{"compound": "AgZnCdGaTe4", "space_group": "Pm", "method": "PET-MAD-S 1.6 (machine-learned potential)", "Hill-averaged shear modulus G_H [GPa]": 14.42, "Hill Young's modulus E_H [GPa]": 38.78, "largest normal-mode wavenumber at the simulation cell's Brillouin-zone center [cm^-1]": 211.1, "ΔE_mix vs. Pm AgCd₂GaTe₄ and Pm AgZn₂GaTe₄ [meV per atom]": -0.929, "Poisson's ratio ν_H in the Hill approximation": 0.344, "longitudinal sound speed in the polycrystalline material [km/s]": 3.265}
{"compound": "InCuGa2O4", "space_group": "P-6m2", "method": "SevenNet-0 (machine-learned potential)", "Hill-averaged shear modulus G_H [GPa]": 39.90, "Hill Young's modulus E_H [GPa]": 107.6, "C11 [GPa]": 180.2, "C12 [GPa]": 88.83, "C13 [GPa]": 58.00, "C33 [GPa]": 311.0}
{"compound": "Pd₈Cu₃", "space_group": "C2/m", "method": "MEAM (force field)", "Hill-averaged shear modulus G_H [GPa]": 41.26, "Hill Young's modulus E_H [GPa]": 115.2, "Poisson's ratio ν_H in the Hill approximation": 0.396, "longitudinal sound speed in the polycrystalline material [km/s]": 4.566, "speed of sound (shear waves, polycrystal) [km/s]": 1.895, "θ_D from elastic constants [K]": 266.8}
{"compound": "CaScSe2", "space_group": "P4/mmm", "method": "MACE-MPA-0 (machine-learned potential)", "Hill-averaged shear modulus G_H [GPa]": 38.07, "Hill Young's modulus E_H [GPa]": 94.03, "C11 [GPa]": 106.5, "C12 [GPa]": 54.22, "C13 [GPa]": 18.86, "C33 [GPa]": 135.8}
{"compound": "SrIn₅", "space_group": "Cmmm", "method": "MACE-MPA-0 (machine-learned potential)", "Hill-averaged shear modulus G_H [GPa]": 10.70, "Hill Young's modulus E_H [GPa]": 28.56, "Poisson's ratio ν_H in the Hill approximation": 0.334, "longitudinal sound speed in the polycrystalline material [km/s]": 2.583, "speed of sound (shear waves, polycrystal) [km/s]": 1.288, "θ_D from elastic constants [K]": 141.0}
{"compound": "CsCaHCl₂", "space_group": "P4/mmm", "method": "DFT-HSE06", "Hill-averaged shear modulus G_H [GPa]": 15.62, "Hill Young's modulus E_H [GPa]": 38.87, "C11 [GPa]": 56.26, "C12 [GPa]": 10.71, "C13 [GPa]": 13.13, "C33 [GPa]": 42.59}
{"compound": "NH₄At", "space_group": "P-43m", "method": "PET-MAD-S 1.6 (machine-learned potential)", "Hill-averaged shear modulus G_H [GPa]": 4.30, "Hill Young's modulus E_H [GPa]": 11.53, "C11 [GPa]": 17.10, "C12 [GPa]": 9.72, "C44 [GPa]": 4.75, "Poisson's ratio ν_H in the Hill approximation": 0.342}
{"compound": "CuAuO2", "space_group": "P63/mmc", "method": "MACE-MPA-0 (machine-learned potential)", "Hill-averaged shear modulus G_H [GPa]": 28.18, "Hill Young's modulus E_H [GPa]": 78.77, "C11 [GPa]": 139.1, "C12 [GPa]": 103.7, "C13 [GPa]": 105.0, "C33 [GPa]": 323.6}
{"compound": "Nb2CuAl3", "space_group": "P63/mmc", "method": "PET-OMat-S (machine-learned potential)", "Hill-averaged shear modulus G_H [GPa]": 99.02, "Hill Young's modulus E_H [GPa]": 241.0, "C11 [GPa]": 277.2, "C12 [GPa]": 65.03, "C13 [GPa]": 76.28, "C33 [GPa]": 287.4}
{"compound": "Zr2InAl", "space_group": "I-4m2", "method": "PET-OMat-S (machine-learned potential)", "Hill-averaged shear modulus G_H [GPa]": 44.23, "Hill Young's modulus E_H [GPa]": 114.4, "C11 [GPa]": 143.8, "C12 [GPa]": 114.2, "C13 [GPa]": 37.62, "C33 [GPa]": 170.2}
{"compound": "RuFeP₄", "space_group": "P2/m", "method": "SevenNet-0 (machine-learned potential)", "Hill-averaged shear modulus G_H [GPa]": 45.84, "Hill Young's modulus E_H [GPa]": 125.8, "Poisson's ratio ν_H in the Hill approximation": 0.372, "longitudinal sound speed in the polycrystalline material [km/s]": 6.318, "speed of sound (shear waves, polycrystal) [km/s]": 2.852, "θ_D from elastic constants [K]": 399.3}
{"compound": "BeAg2SiSe4", "space_group": "I-4", "method": "SevenNet-l3i5 (machine-learned potential)", "Hill-averaged shear modulus G_H [GPa]": 16.28, "Hill Young's modulus E_H [GPa]": 44.40, "C11 [GPa]": 77.13, "C12 [GPa]": 49.00, "C13 [GPa]": 45.48, "C33 [GPa]": 60.17}
{"compound": "InAlGa₂P₃As", "space_group": "Pm", "method": "GFN1-xTB (tight binding)", "Hill-averaged shear modulus G_H [GPa]": 31.92, "Hill Young's modulus E_H [GPa]": 83.01, "ΔE_mix vs. Pm InGa₃P₃As and Pm InAl₃P₃As [meV per atom]": -29.74, "Poisson's ratio ν_H in the Hill approximation": 0.300, "empirically predicted hardness H_V [GPa]": 4.820, "longitudinal sound speed in the polycrystalline material [km/s]": 5.253}
{"compound": "LaY6LuSi8", "space_group": "Cm", "method": "PET-OMat-S (machine-learned potential)", "Hill-averaged shear modulus G_H [GPa]": 57.89, "Hill Young's modulus E_H [GPa]": 141.2, "largest normal-mode wavenumber at the simulation cell's Brillouin-zone center [cm^-1]": 349.5, "ΔE_mix vs. Cm LaY₃Si₄ and Cm Y₃LuSi₄ [meV per atom]": -2.602, "Poisson's ratio ν_H in the Hill approximation": 0.219, "longitudinal sound speed in the polycrystalline material [km/s]": 5.655}
{"compound": "BaIrRhGa₅", "space_group": "C2/m", "method": "MACE-MPA-0 (machine-learned potential)", "Hill-averaged shear modulus G_H [GPa]": 27.01, "Hill Young's modulus E_H [GPa]": 68.40, "largest normal-mode wavenumber at the simulation cell's Brillouin-zone center [cm^-1]": 302.7, "ΔE_mix vs. Immm BaIr₂Ga₅ and Immm BaRh₂Ga₅ [meV per atom]": 1.266, "Poisson's ratio ν_H in the Hill approximation": 0.266, "longitudinal sound speed in the polycrystalline material [km/s]": 3.278}
{"compound": "BaRa3Te4", "space_group": "Pm-3m", "method": "PET-MAD-S 1.6 (machine-learned potential)", "Hill-averaged shear modulus G_H [GPa]": 13.32, "Hill Young's modulus E_H [GPa]": 33.84, "largest normal-mode wavenumber at the simulation cell's Brillouin-zone center [cm^-1]": 85.47, "ΔE_mix vs. Fm-3m RaTe and Fm-3m BaTe [meV per atom]": -11.32, "Poisson's ratio ν_H in the Hill approximation": 0.270, "longitudinal sound speed in the polycrystalline material [km/s]": 2.689}